Simulation summary

Ga2Mg6N (Fm-3m, #225), (111) surface, outermost layer Mg3Ga, subsurface N | r2SCAN meta-GGA | tensile surface stress averaged over directions: 1.2 N/m
AsIn2P (I-42d, #122), V_In (q = 0) defect, In-rich | r²SCAN+rVV10 (remark: ends as As on In's site beside a vacancy of As) | unrelaxed formation energy: 4.60 eV | change of net moment: 0.8 μB
HfTiO4 (P-1), N on O's site, site 2i at 0.22 0.08 0.88 | HSE06 hybrid DFT (remark: further charges may be stable) | transition level above valence band (+3/+1): 1.71 eV | transition level below conduction band (+3/+1): 3.24 eV | transition level above valence band (+1/0): 1.92 eV | transition level below conduction band (+1/0): 3.04 eV | transition level above valence band (0/-1): 2.18 eV | transition level below conduction band (0/-1): 2.78 eV
Cs2UO2(P2O7) (Pmmn), Ba on Cs's site, site 4e at 0.25 0.07 0.48, in the growth that favours it most | r²SCAN with HSE06 band edges (remark: further charges may be stable) | formation energy with Fermi level in mid gap: -0.29 eV
Ba3S4SnTe (Cmcm, #63), Al_Sn defect, growth conditions most conducive to defect formation | r²SCAN+rVV10 with HSE06 band edges (remark: further charges may be stable) | formation energy with Fermi level in mid gap: -0.42 eV
cubic mercuric fluoride, (110) surface, outermost layer HgF2, subsurface HgF2 | r2SCAN meta-GGA | tensile surface stress averaged over directions: 1.3 N/m
F4O2RbTc (P-42_1m, #113) | r²SCAN+rVV10 | layer thickness between outermost nuclei: 8.02 Å | layer strain when freed: 1.4 % | layer spacing in the crystal: 9.57 Å | shortest contact between layers: 2.91 Å
LaAg(SeO4)2 (P-1), (001) surface, ending in O over O and O | r2SCAN meta-GGA | filled surface states above valence top: 0.16 eV | tensile surface stress averaged over directions: 0.8 N/m